Simulation summary

[HSE06 on r2SCAN geometries] amorphous InGaZnO₄ generated with a cooling rate of 270 K/ps, H atom (neighbours In at 1.92 Å (which has 3 O), In at 1.93 Å (4 O); nearest O at 2.59 and 2.63 Å) at an O vacancy holding one H (charge 0; as H on metal; the missing O was bonded to 2 In and 1 Zn; nearest metals In at 1.8 Å, In at 2.0 Å, In at 2.6 Å, Ga at 3.2 Å and Ga at 3.3 Å) (remark: a learned potential made the glass; this form is never the stable one in HSE06): net s spin on the atom (in its PAW sphere) = 0.015 electrons